Computed values

| Crystal | Method | Distance to the nearest Cu atom (at its lowest site) [Å] | Height above the clean surface's outermost atom (at its lowest site) [Å] | Bader charge (at its lowest site) [e] | Magnitude of its Hirshfeld spin moment (at its lowest site) [μB] |
|---|---|---|---|---|---|
| a single Al adatom on Cu(110) under 1.5% of biaxial compression | r²SCAN+rVV10 | 2.46 | 1.21 | 1.02 | 0.00 |